First-principles data

calcium platinum arsenide (CaPtAs) (I4₁md, No. 109), DFT-r2SCAN optimised crystal structure by LAK -> product ρλ of resistivity and mean free path (constant mean free path, along a) 19.5 ×10⁻¹⁶ Ω m², product ρλ of resistivity and mean free path (constant mean free path, along c) 48.6 ×10⁻¹⁶ Ω m², product ρλ of resistivity and mean free path (constant mean free path, from the conductivity's mean over directions) 24.3 ×10⁻¹⁶ Ω m²